DFT results

Compound; Symmetry; System; Functional; Remark; Result
V2HfSi6; C222, No. 21; -; r²SCAN; -; density of states within about 0.2 eV of the Fermi level 0.283 states/eV per atom
CaF2-type CoSi2; -; uniaxial [111] strain of +1.2%; LDA; -; "density of states within about 0.2 eV of the Fermi level 0.333 states/eV per atom; mean Fermi velocity 7.602 10⁵ m/s; energy relative to the unstrained cell 1.503 meV/atom; uniaxial stress, positive in tension 3.109 GPa"
NbTa2N3; P-6, No. 174; (10-10)-plane biaxial strain: +1%; revTPSS; doubtful: the average over energy may be far from the value at the Fermi level itself, and can even change the other way; density of states within about 0.2 eV of the Fermi level 0.106 states/eV per atom
Ni6CoMn; P4/mmm, No. 123; -; LAK; -; "density of states within about 0.2 eV of the Fermi level 0.777 states/eV per atom; spin polarisation near the Fermi level -63.00 %; largest spin moment on one atom 3.644 μB"
RuNbO4; Cmmm; -1.2% biaxial strain in the (001) plane; r²SCAN; -; "density of states within about 0.2 eV of the Fermi level 0.470 states/eV per atom; spin polarisation near the Fermi level -73.79 %; largest spin moment on one atom 0.946 μB"
GaCuSe2; P4/mmm, No. 123; -; PBEsol; -; "density of states within about 0.2 eV of the Fermi level 0.401 states/eV per atom; mean Fermi velocity 7.607 10⁵ m/s"
TaNbC2; R-3m; +3.6% biaxial strain in the (0001) plane; PBE; -; "density of states within about 0.2 eV of the Fermi level 0.371 states/eV per atom; mean Fermi velocity 7.022 10⁵ m/s; energy relative to the unstrained cell 50.51 meV/atom; mean in-plane stress, positive in tension 19.10 GPa"
CuInGaO4; R3m; -; PBE; -; "density of states within about 0.2 eV of the Fermi level 0.294 states/eV per atom; spin polarisation near the Fermi level -88.74 %; largest spin moment on one atom 0.625 μB"
PdPtFeMn; Cmmm, No. 65; -; LDA; -; "density of states within about 0.2 eV of the Fermi level 1.064 states/eV per atom; spin polarisation near the Fermi level -36.98 %; largest spin moment on one atom 3.418 μB"
BaSrPd4Sb4; C2/m; on the lattice of BaSrPd4As4; r²SCAN; -; density of states within about 0.2 eV of the Fermi level 0.364 states/eV per atom
Co2PtSi6; Immm; on the lattice of Co2NiSi6; LDA; -; density of states within about 0.2 eV of the Fermi level 0.217 states/eV per atom
L12 GaPt3; -; using the Pt3Al cell parameters; PBEsol; -; "density of states within about 0.2 eV of the Fermi level 0.609 states/eV per atom; mean Fermi velocity 3.601 10⁵ m/s; shear modulus (Hill average) 100.7 GPa; Young's modulus (Hill average) 268.4 GPa; elastic constant C11 370.7 GPa; elastic constant C12 216.5 GPa"
Ta3WC4; Pmmm; -; r²SCAN; -; density of states within about 0.2 eV of the Fermi level 0.343 states/eV per atom
Si2CSn; Pmm2; at 10 GPa; revTPSS; -; "density of states within about 0.2 eV of the Fermi level 0.228 states/eV per atom; mean Fermi velocity 8.722 10⁵ m/s"
Ti2GaAl; Pmmm; -; PBEsol; -; density of states within about 0.2 eV of the Fermi level 0.824 states/eV per atom
SnPdNi2; F-43m, No. 216; using the Ni2CuSn cell parameters; revPBE; -; "density of states within about 0.2 eV of the Fermi level 0.637 states/eV per atom; mean Fermi velocity 5.290 10⁵ m/s; largest spin moment on one atom 0.000 μB"
CuLiF2; P4/mmm, No. 123; -; PBE+D3(BJ); doubtful; density of states within about 0.2 eV of the Fermi level 0.187 states/eV per atom
BiMn2SrO6; I4mm, No. 107; uniaxial [100] strain of -2.4%; r²SCAN; -; "density of states within about 0.2 eV of the Fermi level 0.111 states/eV per atom; spin polarisation near the Fermi level 100 %; largest spin moment on one atom 2.962 μB; energy relative to the unstrained cell 5.193 meV/atom; uniaxial stress, positive in tension -6.252 GPa"
SnCu6Sb; Pmm2, No. 25; uniaxial [001] strain of -1.5%; r²SCAN; -; density of states within about 0.2 eV of the Fermi level 0.212 states/eV per atom
SnGe3; R3m, No. 160; uniaxial [11-20] strain of -1%; LDA; -; "density of states within about 0.2 eV of the Fermi level 0.040 states/eV per atom; energy relative to the unstrained cell 0.810 meV/atom; uniaxial stress, positive in tension -1.046 GPa"
ReMoS2Se2; P3m1, No. 156; -; PBEsol; -; density of states within about 0.2 eV of the Fermi level 0.493 states/eV per atom
Nb2WCN2; P-6m2, No. 187; -; PBEsol; -; "density of states within about 0.2 eV of the Fermi level 0.272 states/eV per atom; Drude plasma energy (mean over directions) 2.616 eV; Drude plasma energy (in the basal plane) 3.107 eV; Drude plasma energy (along c) 1.108 eV; resistivity times mean free path, ρλ (mean over directions) 24.09 10⁻¹⁶ Ω m²; resistivity times mean free path, ρλ (in the basal plane) 17.03 10⁻¹⁶ Ω m²"
ZrBaPI; R3m, No. 160; (10-10) in-plane biaxial strain of -2.4%, no out-of-plane cell relaxation; PBE; -; density of states within about 0.2 eV of the Fermi level 0.357 states/eV per atom
Nb2CN; Pmm2; +2% biaxial strain in the (100) plane; PBE; -; "density of states within about 0.2 eV of the Fermi level 0.586 states/eV per atom; mean Fermi velocity 3.458 10⁵ m/s; energy relative to the unstrained cell 17.88 meV/atom; mean in-plane stress, positive in tension 12.19 GPa"
Ge2SiC; P-4m2, No. 115; -; PBE; -; density of states within about 0.2 eV of the Fermi level 0.067 states/eV per atom
Nb2Hf3; P3m1, No. 156; -; PBEsol; -; density of states within about 0.2 eV of the Fermi level 1.339 states/eV per atom
NiAs-type MoN; -; (0001) in-plane biaxial strain of +2.25%, no out-of-plane cell relaxation; WC; -; "density of states within about 0.2 eV of the Fermi level 0.480 states/eV per atom; mean Fermi velocity 6.705 10⁵ m/s"
AgInAu4; R3, No. 146; -; PBEsol; -; density of states within about 0.2 eV of the Fermi level 0.294 states/eV per atom
Fe2BiTiO6; R3, No. 146; [11-20]–[0001] shear strain: +2.25%; PBE; not the ground state; "density of states within about 0.2 eV of the Fermi level 0.560 states/eV per atom; spin polarisation near the Fermi level -99.98 %; largest spin moment on one atom 3.813 μB; energy relative to the unstrained cell 0.709 meV/atom; shear stress 0.858 GPa"
WTaSe3Te; P3m1, No. 156; -; LDA; -; density of states within about 0.2 eV of the Fermi level 0.580 states/eV per atom
VInP2Br2; P-6m2, No. 187; -; revPBE; -; density of states within about 0.2 eV of the Fermi level 0.583 states/eV per atom
C15 Al2Sc; Fd-3m, No. 227; -; PBEsol; -; "density of states within about 0.2 eV of the Fermi level 0.615 states/eV per atom; shear modulus (Hill average) 74.55 GPa; Young's modulus (Hill average) 176.3 GPa; elastic constant C11 197.1 GPa; elastic constant C12 40.24 GPa; elastic constant C44 72.09 GPa"